{"formula": "melt-quenched amorphous InGaZnO4 (quench rate 3 K/ps)", "case": "10 non-hydroxyl O atoms (those within 4 Å of the defect) at interstitial H (charge +1; as a hydroxyl; nearest metals Zn at 2.4 Å, Zn at 2.4 Å, In at 2.5 Å, Ga at 2.6 Å and Ga at 2.9 Å)", "xc": "r2SCAN", "remark": "not checked against measurements; a learned potential made the glass; includes a lasting rearrangement of the glass; without the cell's charged background, about 0.2 eV higher per unit of positive charge", "mean initial-state O 1s binding-energy shift (relative to the same atoms without the defect) [eV]": 0.09}